Calculated properties

Sr3RhCu3 [C2/m] by r²SCAN → density of states at the Fermi energy 0.39 per eV per atom